Formula & Space group & Theory & Reflectivity (450 nm) [%] & Reflectivity (550 nm) [%] & Reflectivity (633 nm) [%] & Reflectivity (650 nm) [%] \\
\hline
MgAg$_3$ZnGa & P2$_1$/m & r2SCAN & 74 & 76 & 80 & 81 \\